Simulation summary

Compound & Symmetry & Case & Theory & δ(Sb) relative to InSb [mm/s] & Quadrupole coupling eQV_zz at the Sb site [mm/s] & Principal EFG component V_zz at the Sb site [×10²¹ V/m²] & η of the EFG at Sb \\
\hline
Zr4C2SbSe & P-6m2 & 121Sb Mössbauer parameters & DFT (r2SCAN) & 0.31 & 8.56 & -19.5 & 0.00 \\
CuSbAs2 & I-42d & 121Sb Mössbauer parameters & r2SCAN+rVV10 & -0.88 & 0.24 & -0.55 & 0.00 \\
BaSnSb2 & I4/mcm & 121Sb Mössbauer spectrum & r2SCAN+rVV10 & -0.50 & 16.57 & -37.8 & 0.43 \\
KLiSb2Se4 & Cmcm & 121Sb Mössbauer parameters & r2SCAN+rVV10 & -7.53 & -0.77 & 1.75 & 0.46 \\
Bi2SbTe3 & P-3m1 & 121Sb Mössbauer parameters & r2SCAN+rVV10 & -3.02 & 2.99 & -6.81 & 0.00 \\
K2CuSb & Cmcm & 121Sb Mössbauer spectrum & r2SCAN+rVV10 & 1.42 & 0.75 & -1.71 & 0.93 \\
Na2ScSbS4 & Imma & 121Sb Mössbauer spectrum & DFT (r2SCAN) & -8.85 & 0.93 & -2.13 & 0.21 \\
Ba2Pd6AuSb & C2/m & 121Sb Mössbauer parameters & DFT (r2SCAN) & 1.88 & 5.99 & -13.7 & 0.54 \\
MgTiPt2Sb2 & I-42d & 121Sb Mössbauer parameters & DFT (r2SCAN) & 2.06 & 1.72 & -3.92 & 0.63 \\
ordered Rb1.5Li1.5Sb & R-3m & 121Sb Mössbauer parameters & r2SCAN+rVV10 & 1.11 & 0.57 & -1.30 & 0.00 \\
Ba2Mn2Sb2O & P6_3/mmc & 121Sb Mössbauer parameters & r2SCAN+rVV10 & 1.65 & 3.82 & -8.72 & 0.01 \\
Ag5ZnSb & P4/mmm & 121Sb Mössbauer parameters & DFT (r2SCAN) & -1.40 & -2.25 & 5.14 & 0.00 \\